AuCu3In8 [P422, No. 89] / DFT (PBEsol) / compression modulus: 78 GPa
SrScCuTe3 [Cmcm], (110) surface, 8.0 Å film / WC / EA: 3.40 eV
Ba2Cu2S5Th [C2/m, No. 12], neutral sulfur on the copper site, 30 atoms per supercell / r2SCAN meta-GGA / mean radial shift ⟨Δr⟩ of the defect's first neighbours (negative if inward): 0.349 Å / maximum host-atom displacement Δr_max: 0.719 Å
Au4MgTi [P4/mmm, No. 123] / r2SCAN meta-GGA / V/N: 17.1 Å³ per atom
Ti2ZnAl3 [Cmmm] / PET-MAD-S 1.6 (machine-learned potential) / compression modulus: 101 GPa
anti-bixbyite Mg3N2, chromium-for-magnesium substitution, substitution level 1/24 / HSE06 hybrid DFT / ΔE_sub: 1.34 eV
Hf2MoO6 [P-1, No. 2], vanadium-for-molybdenum substitution, substitution level 1/4 / DFT (PBEsol) / net spin magnetization integrated over the cell: 7 μ_B / highest spin moment of any atom: 1.355 μ_B
GePdPt2 [Fmmm, No. 69] / DFT-LDA / near-Fermi-level density of states (DOS, window half-width ≈ 0.4 eV): 0.366 states/eV per atom
Co3CuNbTa [R3m, No. 160], tungsten-for-tantalum substitution, substitution level 1/4 / PET-OMat-S (machine-learned potential) / ΔE_sub: 0.73 eV
CaNb6Sn6 [P6/mmm, No. 191], aluminum-for-tin substitution (site 2 of 3), substitution level 1/18 / r2SCAN+rVV10 / near-Fermi-level density of states (DOS, window half-width ≈ 0.4 eV): 0.500 states/eV per atom
MoAl4 [Cm], Mg substituting for Mo (10-fold site), 1 in 6 / DFT (PBEsol) / ΔE_sub: 2.10 eV
MnRh3Ti4 [P4/mmm, No. 123], (110) surface, film 6.3 angstroms in thickness / r2SCAN+rVV10 / near-Fermi-level density of states (DOS, window half-width ≈ 0.2 eV): 0.871 states/eV per atom
ordered Sn0.25Ge0.75Te [R3m, No. 160], mercury-for-germanium substitution, substitution level 1/12 / r2SCAN meta-GGA (remark: doubtful) / c-axis lattice parameter: 11.39 Å / doped-site bond distance d_avg, averaged over the 6 nearest neighbours: 3.318 Å
Mo3S6Se2V [P3m1, No. 156], neutral vanadium on the sulfur site (site 6 of 6), 36-atom host supercell, chemical potentials taken from the elemental phases / HSE06+D3(BJ) (remark: doubtful: it includes the strain energy of another functional's geometry) / E_form: 3.46 eV
ordered Sr0.75Ca0.25Ag2Al2 [I4mm, No. 107] / HISS / computed energy gap: 0.00 eV
Ca2Ni4P3Zn [P-4m2, No. 115] / DFT (PBEsol) / near-Fermi-level density of states (DOS, window half-width ≈ 0.4 eV): 0.529 states/eV per atom
pyrite-type GeN2 / DD-PBE0 / computed largest E_g near the Fermi energy: 3.732 eV / computed E_LUMO − E_HOMO: 3.732 eV
CdIn4SSb4 [Cm, No. 8], germanium-for-antimony substitution (site 4 of 4), substitution level 1/12 / HSE06 hybrid DFT (remark: doubtful: it includes the strain energy of another functional's geometry) / ΔE_sub: 1.31 eV
CuIrZr [Cmcm, No. 63], (100) surface, film 8.4 angstroms in thickness / r2SCAN meta-GGA / near-Fermi-level density of states (DOS, window half-width ≈ 0.2 eV): 0.609 states/eV per atom
Si3W5 [C2/c, No. 15], bismuth-for-tungsten substitution (15-fold site), substitution level 1/20 / DFT (PBEsol) / near-Fermi-level density of states (DOS, window half-width ≈ 0.4 eV): 0.564 states/eV per atom
Bi2MnS4 [C2/m, No. 12], neutral vacant bismuth site (6-fold site), 28 atoms per supercell / r2SCAN50 (remark: not the ground state; doubtful) / computed largest E_g near the Fermi energy: 1.567 eV
LaCu2P2 [P4/nmm], (100) surface, 8.4 Å film / r2SCAN+SOC / near-Fermi-level density of states (DOS, window half-width ≈ 0.2 eV): 0.200 states/eV per atom
skippenite (Bi2Se2Te) [R-3m, No. 166], germanium-for-selenium substitution, substitution level 1/14 / PBEsol+D3(BJ) (remark: doubtful: it includes the strain energy of another functional's geometry) / ΔE_sub: 1.60 eV
Bi2S3O12 [C2/c], Zn substituting for Bi, 1 in 4 / DFT (PBEsol) / net spin magnetization integrated over the cell: 1 μ_B / highest spin moment of any atom: 0.158 μ_B
NbO8Ti3 [C2/m, No. 12], indium-for-titanium substitution (site 1 of 2), substitution level 1/12 / r2SCAN meta-GGA / ΔE_sub: 3.99 eV
W3MoCr2 [P4/mmm], (101) surface, 11.6 Å film / r2SCAN meta-GGA / work function: 4.17 eV
MoO5V [Cm, No. 8], (010) surface, film 5.6 angstroms in thickness / DFT (PBEsol) / specific surface energy: 0.64 J/m²
AgScSe3Sr [Cmcm, No. 63] / r2SCAN meta-GGA / m_h* (harmonic average over directions): 0.434 m0 / median optical transition energy E_med: 4.668 eV
CoHf2In2Zr4 [Amm2, No. 38] / r2SCAN meta-GGA / near-Fermi-level density of states (DOS, window half-width ≈ 0.4 eV): 0.994 states/eV per atom / excess enthalpy over a mechanical mixture of P-62m Zr6CoIn2 and P-62m Hf6CoIn2: 21.98 meV atom⁻¹
AlH4Na [I4_1/a, No. 88], neutral aluminum on the sodium site, 60-atom host supercell, chemical potentials taken from the elemental phases / PET-OMat-S (machine-learned potential) / E_form: 2.78 eV
AgCu3Ni2Sn2 [R-3m, No. 166], (11-20) surface, film 10.7 angstroms in thickness / DFT (PBEsol) / work function: 4.63 eV
BiPd4Pt4 [I4/mmm, No. 139], neutral vacant palladium site, 27 atoms per supercell / DFT (PBEsol) / near-Fermi-level density of states (DOS, window half-width ≈ 0.4 eV): 0.995 states/eV per atom